r2SCAN+U run on triclinic Ba4Ni4SiO3(PO4)(P2O7)3 [P1, #1] finished: atomic volume = 13.1 Å³ per atom
PBEsol run on orthorhombic Ca2La2AlSi3 [Imm2, #44] finished: atomic volume = 24.8 Å³ per atom
HSE06 run on hexagonal YMg3N3 [P6_3/mmc, #194] finished: calculated energy gap = 3.05 eV
RPBE run on (0001) rhombohedral Ni7GaO12 surface [R3, #146], slab: large finished: OH adsorption energy using the revised PBE functional of Hammer, Hansen and Nørskov = 0.18 eV, OOH adsorption energy using the revised PBE functional of Hammer, Hansen and Nørskov = 3.65 eV, RPBE adsorption energy difference (OH minus OOH) = -3.47 eV
r2SCAN run on rhombohedral CsRb2Cu3V2O8 [R-3m, #166] finished: magnetization M = 0.00 μB per atom
r2SCAN run on trigonal Zn8Ti6V6N9 [P-3, #147] finished: shear modulus μ = 92 GPa, Young's modulus = 230 GPa
r2SCAN run on rhombohedral GeNb3N4 [R-3m, #166] finished: atomic volume = 11.5 Å³ per atom
r2SCAN run on cubic NaSr3Ge2Ta2O12 [Pn-3m, #224] finished: crystallographic density D_x = 6.94 g/cm³, cohesion energy = 5.91 eV atom⁻¹, D(E_F) = 0.282 per eV per atom